Q: What does ωB97M-V/C-PCM//B3LYP-D4 give for Si–N bond cleavage in SiF₃-NHSi(CH₃)₃ (a cluster model of SiCN) by F⁻ in aqueous solution (3 additional explicit waters, etchant concentration 1 mol/L, associative mechanism, alternative to the lowest-energy path located) (remark: this method missed its lab check; ωB97M-V's Si-N barriers are far below those from measured etch rates)?
A: The largest free energy barrier at 25 °C measured from the reactants or any preceding minimum is 61.6 kJ/mol.

Task: estimate the RPBE at r²SCAN's lattice result for the N-Al pair (N_O–Al_In) in bixbyite indium oxide (charge +2, C1 symmetry, local vibrational mode: the 2nd highest of 3 found about its light atoms, shared by the defect's Al and N) (remark: its lab check passed, but had no case like this).
Answer: vibrational frequency in the harmonic approximation 669 1/cm

Q: What does HSE give for interstitial fluorine near the interface between amorphous HfO₂ and the underlying amorphous InGaZn₄O₇ (1.9 Å into the amorphous HfO2 from interface 1, bonded to 3 Hf at charge +1, bonded to 4 Hf at charge -1, Fermi level at the VBM of amorphous InGaZn4O7, against F2 molecules) (remark: one site in one model; not checked against measurements)?
A: The defect formation energy in charge state -1 is -0.34 eV.

Task: estimate the rev-vdW-DF2 result for AlH(CH3)2 adsorbed on Al-terminated RuAl(100) precovered with 1.9 dmbd per nm² (1.61 nm² cell, dmbd: 2,3-dimethylbutadiene).
Answer: total net Bader charge summed over the adsorbate atoms -0.31 e, work function change upon adsorption, ΔΦ 0.07 eV and highest harmonic vibrational frequency of the adsorbate 2986 1/cm

Q: What does RPBE on rescaled r²SCAN geometries give for a free-standing 4.71 nm thick (010) film of ZrSi2 in Cmcm (31 atomic layers, both faces Si-terminated and cut 2.14 Å above the next Zr layer) (remark: not checked against measurements)?
A: The excess energy with respect to bulk at 0 K with diamond-cubic silicon as the reference for surplus atoms is 0.078 eV/atom and the nominal-area surface energy γ (0 K, excess atoms at the chemical potential of bulk Si in the diamond structure) is 1.74 J/m^2.

Q: What does HISS + transition-state theory with a kT/h prefactor give for an N(Si)2 dangling-bond defect near the interfaces of Si₃N₄ with the polar faces of Al₀.₂₅Ga₀.₇₅N (2.4 Å into the amorphous Si3N4 from interface 2, the N face, (000-1), of Al0.25Ga0.75N against Si3N4, total charge 0, reaction: N-H + H′2 → N-H′ + HH′) (remark: one path at one site in one model; an end point may not be fully relaxed; more than one step, with one saddle converged; not checked against measurements)?
A: The base-10 logarithm of the zero-point-corrected forward rate in s⁻¹ at 125 °C is -2.5 and the base-10 logarithm of the zero-point-corrected forward rate in s⁻¹ at 400 °C is 4.1.

Task: estimate the optB88-vdW//rev-vdW-DF2 result for SiI₂ on Si-terminated Mo₃Si(110) with 5.9 O atoms per nm² preadsorbed (lateral cell area: 1.35 nm²) (remark: the same calculation in rev-vdW-DF2 missed its lab check on clean surfaces; the layer rearranges into a higher form than its reference, and a lower one may exist; an adsorbed state may be short-lived).
Answer: adsorption energy E_ads (negative = bound) -2.29 eV and coverage-induced change in adsorption energy from the clean surface (positive if weaker) 0.61 eV

Task: estimate the HSE result for the F-Al pair (F_O–Al_Ti) in rutile titanium dioxide in P4₂/mnm (charge +1, spin 1/2, about C1 symmetry, nucleus: O with 2 Ti at 1.87 to 2.03 Å and 1 Al at 1.93 Å, 2.66 Å from the atom with the most spin).
Answer: ¹⁷O A-tensor eigenvalue of smallest magnitude -0.91 MHz, intermediate-magnitude principal value of the ¹⁷O hyperfine tensor -1.18 MHz, principal component of A(¹⁷O) with the largest absolute value -16.8 MHz and core correction A_1c to the ¹⁷O Fermi-contact hyperfine coupling 4.28 MHz

Q: What does r²SCAN+rVV10 give for the reaction PH2C(CH3)3(g) → PHC(CH3)3* + H* (dissociative adsorption; PHC(CH3)3 goes to the Ga atom and H to the P atom) at two bonded surface atoms (bare Ga and bare P) on clean GaP(110) (1.25 nm² cell)?
A: The final-state P–Ga bond length (new bond) is 2.35 angstrom and the final-state H–P bond length (new bond) is 1.42 angstrom.

Q: What does PBEsol + non-self-consistent spin-orbit coupling on rescaled r²SCAN geometries give for a substrate-free layer, 0.49 nm thick, parallel to the (100) plane of platinum dialuminide in Fm3̄m (3 atomic layers, Al-terminated on both sides, T = 300 K, transport along [011]) (remark: not checked against measurements)?
A: The ballistic conductance per unit width at E − E_F = -0.2 eV is 4.42 G₀/nm, the ballistic conductance per unit width at E − E_F = -0.1 eV is 4.51 G₀/nm, the ballistic conductance per unit width at E − E_F = +0.1 eV is 4.38 G₀/nm and the ballistic conductance per unit width at E − E_F = +0.2 eV is 4.22 G₀/nm.

Task: estimate the r²SCAN+rVV10 result for polar orthorhombic (Pca21) HfO2 with N on 3.12% of the anion sites and H on 3.12% of the anion sites (stress-free, Hf32O60N2H2 cell, lowest unconstrained path found for polarization reversal in 32 formula units).
Answer: volume per cation site (TS) 32.99 Å³ and calculated energy band gap (at the transition state) 4.32 eV

Task: estimate the PBEsol on HSE06 geometries result for the Sc-N pair (Sc_Hf–N_O) in ordered Hf₀.₅Zr₀.₅O₂ in Pc (polar orthorhombic phase, Hf and Zr in alternate (001) planes, charge +3, spin 1/2, on the O site with 2 Hf and 1 Zr at a mean 2.11 Å, about C1 symmetry, nucleus: Zr with 7 O at 2.09 to 2.31 Å, 3.06 Å from the atom with the most spin) (remark: the isotropic part lacks core polarization).
Answer: b(⁹¹Zr) (axial hf coupling, A∥ = a + 2b) -4.02 MHz

Task: estimate the optB88-vdW//rev-vdW-DF2 result for the reaction Ni(acac)2(g) + 3 O2(g) → Ni(s) + 10 CO(g) + 7 H2(g) (acac: acetylacetonate) (remark: this method missed its lab check, putting depositions too far uphill).
Answer: ΔE_el for the reaction 1.22 eV, Δ_rG at 200 °C, p_i = 1 bar for every gas -9.61 eV, Δ_rG at 300 °C, p_i = 1 bar for every gas -11.47 eV and Δ_rG at 400 °C, p_i = 1 bar for every gas -13.33 eV

Q: What does r²SCAN+rVV10 with HSE06 band edges give for Sn replacing S (Sn_S) in ordered GeSe₀.₇₅S₀.₂₅ in P1̄ (alloy with an ordered atomic arrangement) (remark: a charge may not be stable)?
A: The transition level (4+/2+) above E_v is 0.13 eV, the transition level (4+/2+) below E_c is 1.32 eV, the transition level (2+/0) above E_v is 0.29 eV and the transition level (2+/0) below E_c is 1.17 eV.

Task: estimate the HSE result for a Ga dangling bond with two Sb and one O back-bond near the Al₂O₃/Ga-terminated GaSb(001) interface (0.2 Å into the GaSb from interface 1, the upper cation-terminated (001) face of GaSb against Al2O3, total charge 0, reaction: Ga• + HF → Ga-F + H) (remark: one path at one site in one model; the released atom ends up bonded, not free; an end point may not be fully relaxed; the path dips below its start; the reactants have a lower arrangement; not checked against measurements).
Answer: E_IS relative to neutral DB + HF(g) 0.03 eV

Task: estimate the r²SCAN+rVV10 result for a neutral Se atom on As's site in (2×2) reconstruction of clean GaAs(111)A (lateral cell area of 1.66 nm²).
Answer: mean length of the Se atom's bonds to the host (in the second atomic layer (a threefold site)) 2.48 Å, average selenium–host bond distance in the fourth atomic layer 2.56 angstrom and average Se–host bond length for Se in the sixth atomic layer 2.54 angstrom